DFT results

1. HfC (Fm-3m), Al on C's site: DFT-r2SCAN QTAIM atomic charge q(Al) -0.19 e, atomic magnetic moment of aluminum 0 Bohr magnetons, relaxation volume ΔV_rel 12.4 Å³, nearest Al–Hf separation 2.53 Å
2. wurtzite AlN (P63mc), Li on Al's site next to O on N's site, charge -1: DFT-r2SCAN average Bader charge of 3 Al atoms 2.4 Å from the defect center 2.41 e, average Bader charge of 3 N atoms 2.5 Å from the defect center -2.35 e, average Bader charge of 2 Al atoms 3.3 Å from the defect center 2.40 e, average Bader charge of 2 N atoms 3.6 Å from the defect center -2.40 e, average Bader charge of 2 Al atoms 3.7 Å from the defect center 2.40 e, average Bader charge of 2 N atoms 3.9 Å from the defect center -2.40 e
3. α-Al2O3 (R-3c), La_Al–Y_Al pair, charge 0: DFT-r2SCAN net atomic charge from Bader analysis for one Al atom 4.2 Å from the center of the defect 2.50 e
4. rhombohedral AlLaO3, N_O–v_La pair, charge +2, atom: Al with 5 O at 1.77 to 1.89 Å, 2.1 Å from the defect: DFT-r2SCAN Al Bader charge q (ground state) 2.48 e, change in Al Bader charge relative to the perfect crystal -0.04 e
5. an extra Al atom in amorphous GeSe2, charge +1, mean over cells: DFT-r2SCAN (remark: a learned potential made the glass; the guest binds to a flaw of the glass in some cells) Bader charge of Al at the start of migration 2.23 e, M_tot at the migration IS 0.0 Bohr magnetons, shortest interatomic distance to Al in the initial state of migration 2.36 Å, E_strain(IS) of the amorphous host, migration 2.51 eV